Simulation summary

## Al₂In₂Sb₃N (space group Cmm2)
DFT (LDA) results
remark: doubtful: the cell and its end members may not have kept one structure
energy of mixing from In4Sb3N and Al4Sb3N in the P-43m structure: -24.69 meV/atom

## AlIn₃Sb₃N (space group R3m)
rev-vdW-DF2 results
energy of mixing from In4Sb3N and Al4Sb3N in the P-43m structure: -20.19 meV/atom